We ran r2SCAN+rVV10 on gold (100) surface, bare before adsorption, with 23.8 × 10¹⁴ H atoms/cm² adsorbed (1.34 nm² cell) (remark: a rebuilt layer, which a real surface needn't reach; from a provisional projection) and found that its mean ICOHP of the intact Au–Au back bonds before modification, for surface Au bonded to 1 H of the added atoms is -0.65 eV and its mean ICOHP per intact Au–Au back bond in the modified surface, surface Au carrying 1 added H is -0.63 eV.